First-principles data

At the DFT-HSE06 level, Rh₂O₃ [Ia3̄] shows a theoretical band gap of 1.92 eV. Measurements on Rh2O3 (I, R-3c) find a band gap of 1.4 eV.
According to DFT-HSE06, NaScTi₂O₆ [C2/c] has a theoretical band gap of 5.58 eV.
At the DFT-HSE06 level, NaAlSi7P2 [P21/m] shows a theoretical band gap of 0.91 eV.
At the DFT-r2SCAN level, ordered LiCu₂Ge₀.₂₅Si₀.₇₅ [Pm3̄m] shows a theoretical band gap of 0.00 eV.
According to r2SCAN+rVV10, ordered Hg₀.₅Zn₀.₅Te [I4̄2d] has a theoretical band gap of 0.59 eV.
According to DFT-HSE06, ordered Bi₂Te₂.₅S₀.₅ [R3̄m] has a theoretical band gap of 0.70 eV.
According to DFT-r2SCAN, Cu3In8GaSe14 [P1] has a theoretical band gap of 0.96 eV.
At the r2SCAN+rVV10 level, BeGa₂Se₄ [I4̄] shows a theoretical band gap of 2.37 eV.
At the DFT-HSE06 level, Ba₄ZrAs₄ [P2₁/c] shows a theoretical band gap of 1.54 eV.
At the GW (G₀W₀@r2SCAN) level, InGeSiP [Pmn2₁] (start: r²SCAN) shows a theoretical band gap of 1.48 eV.
At the DFT-HSE06 level, MgCdGeO₄ [Pnma] shows a theoretical band gap of 3.79 eV.
At the r2SCAN+rVV10 level, CuPd3O4 [Pmna] shows a theoretical band gap of 0.17 eV.
According to DFT-HSE06, Si₂O₃Br₂ [R3] has a theoretical band gap of 6.08 eV.
According to DFT-HSE06, NaCaTiV₃Co₄Sb₆ [Pm] has a theoretical band gap of 0.00 eV.
According to r2SCANh, CdSn₃GeTe₄Se [P3m1] has a theoretical band gap of 0.45 eV.
At the DFT-r2SCAN level, PdHfO₄ [Cmmm] shows a theoretical band gap of 0.57 eV.